DFT results

- IrCoPtAl (P4mm), Ge_Al, doped with 25% germanium: PBEsol+DMFT largest local d moment surviving at long times in the paramagnet 1.685 μ_B, max. instantaneous d moment 1.952 μ_B
- FrLuS2 (P63/mmc), Gd substituting for Lu, 1 in 8: PBEsol total spin magnetic moment of the cell 7 μ_B, largest on-site spin moment 6.915 μ_B
- Hf₆In₅Sb (Cmmm): PBEsol electronic density of states near the Fermi level (within about 0.4 eV) 0.618 states/eV per atom
- BaCuSi (P4/nmm), (100) surface, slab thickness = 8.3 Å: HSE12+SOC (remark: doubtful: it includes the strain energy of another functional's geometry) E_surf 0.68 J/m^2